[r2SCAN+rVV10] Si(100)-(2×1) with one OH and one H coadsorbed on each dimer in a non-alternating arrangement along the row, N atom (in a molecule with no bond to the surface; bonded to 2 C) of intact adsorbed 1,2,4-triazole, adsorbed at an areal density of 0.85/nm² (remark: the surface is metastable, as it has a lower form): d_min(N–C) = 1.32 angstrom, N-C bond length (max) = 1.35 angstrom, z − z(top heavy atom of the adsorbate-free surface) = 2.6 angstrom